Computed values

LDA predicts that vanadium incorporated on the silicon sublattice in Cu2HgSiS2Se2 [C2] (1 in every 4 substituted) (remark: doubtful: it includes the strain energy of another functional's geometry) has a substitutional energy of 0.12 eV.
r²SCAN predicts that Si_Pd (site 2 of 2) in D022 NbPd3 [I4/mmm] (1 in every 27 substituted) has a substitutional energy of 0.58 eV.
LDA gives Cl_As in zinc-blende gallium monoarsenide (1 in every 27 substituted) (remark: doubtful) a substitutional energy of 0.78 eV.
r²SCAN predicts that Cd_Mg in MgYIn [P31m] (1 in every 9 substituted) (remark: doubtful: it includes the strain energy of another functional's geometry) has a substitutional energy of -0.08 eV.
HSE06 predicts that Se_O (site 3 of 3) in double perovskite lanthanum zinc titanate (1 in every 24 substituted) has a substitutional energy of 4.91 eV.
PBEsol predicts that Au substituting for Si in β-ZrSi [Cmcm] (1 in 12) has a substitutional energy of 1.04 eV.
PET-OMat-S (machine-learned potential) predicts that Cu substituting for Cd in wurtzite CdSe [P63mc] (1 in 18) has a substitutional energy of 1.25 eV.
MACE-MPA-0 (machine-learned potential) gives P_S (next to 2 Cd, 1 Cu and 1 Ga) in CuCdGaS3 [Cm] (1 in every 18 substituted) a substitutional energy of 1.13 eV.
HSE06 predicts that W_Ru in Ba3ZrRu2O9 [P6_3/mmc] (1 in every 4 substituted) (remark: doubtful: the run may have ended in a false, metastable or unconverged electronic or spin state) has a substitutional energy of -5.20 eV.
PBEsol gives Li substituting for Ag (site 2 of 2) in KAgCdSe2 [P-1] (1 in 6) a substitutional energy of -1.43 eV.
PET-OMAD-S (machine-learned potential) predicts that Zn_In in SrInP [P3m1] (1 in every 9 substituted) has a substitutional energy of 0.50 eV.
HSE06 gives Br_Se in Ga2Se2Te [I4_1md] (1 in every 16 substituted) (remark: doubtful: it includes the strain energy of another functional's geometry) a substitutional energy of 1.79 eV.
LDA gives Sn substituting for S in Ag4TeO4S [P213] (1 in 4) (remark: doubtful: it includes the strain energy of another functional's geometry) a substitutional energy of 3.88 eV.
r²SCAN+rVV10 predicts that Cr substituting for In in InNbO4 [P2/c] (1 in 4) (remark: doubtful: it includes the strain energy of another functional's geometry) has a substitutional energy of -0.90 eV.
PET-OMat-S (machine-learned potential) gives Ge_Ga (next to 3 As and 1 P) in Ga2AlPAs2 [C2] (1 in every 12 substituted) a substitutional energy of 0.99 eV.
r²SCAN predicts that Zn_In in Ti2In [I4/mmm] (1 in every 9 substituted) has a substitutional energy of 0.24 eV.
OFR2 predicts that Al substituting for In (site 1 of 2) in YZnIn6 [P4/mmm] (1 in 24) (remark: doubtful: it includes the strain energy of another functional's geometry) has a substitutional energy of 0.30 eV.
r²SCAN gives Ga substituting for B in MnB2 [P6/mmm] (1 in 16) a substitutional energy of 3.36 eV.
PBEsol+D3(BJ) gives As_Te in Na3TeH [P6_3/mmc] (1 in every 6 substituted) (remark: doubtful: it includes the strain energy of another functional's geometry) a substitutional energy of 2.57 eV.
BEEF-vdW predicts that Ir substituting for Pb in pyrite-type PbO2 [Pa-3] (1 in 8) (remark: doubtful: it includes the strain energy of another functional's geometry) has a substitutional energy of 0.35 eV.
HSE06 predicts that Si substituting for Ge (4-fold site) in La2Rh4ZnGe3 [C222] (1 in 9) has a substitutional energy of -0.30 eV.
PBEsol gives Sb_Nb in NbMoSe2Te2 [P-6m2] (1 in every 4 substituted) (remark: doubtful: it includes the strain energy of another functional's geometry) a substitutional energy of 3.38 eV.
SevenNet-l3i5 (machine-learned potential) predicts that Se_O (site 2 of 4) in SrBi2O4 [C2/m] (1 in every 16 substituted) (remark: doubtful: it includes the strain energy of another functional's geometry) has a substitutional energy of 1.62 eV.
PBEsol gives In_Sn in Au2Zn3Sn2 [P6_3/mmc] (1 in every 12 substituted) a substitutional energy of -0.21 eV.